Computed values

Compound  Space group  Case  measured  Functional  Theoretical electronic band gap [eV]
SnTe$_{4}$Zr  P2/m  2D slab, 2-layer-thick film  -  LDA (VWN)  0.00
AuCu$_{3}$  -  (111)-oriented slab, ca. 11 Å thick, outermost copper exchanged for palladium  -  DFT (r2SCAN)  0.00
Pt$_{4}$Ru  I4/mmm  (110) surface, film 3.9 angstroms in thickness  -  DFT-PBE  0.00
ordered CdSe$_{0.5}$Te$_{0.5}$  P3m1  -  -  DFT-PBE  0.25
chalcopyrite silver indium diselenide  I$\bar{4}$2d  (110) surface, film 8.8 angstroms in thickness  bulk AgInSe2 (chalcopyrite, I-42d): band gap = 1.24 eV (direct)  hybrid DFT (HSE06)  1.87
ordered Sb$_{2}$S$_{1.5}$Se$_{1.5}$  -  2D slab  -  rVV10  0.80
tin(II) sulfide  Pnma  -  band gap = 1.09 eV (orthorhombic, 300 K)  GLLB-SC  1.13
NaAgCl2  P4/mmm  (110) surface, 11.0 Å film  -  DFT-PBEsol  1.36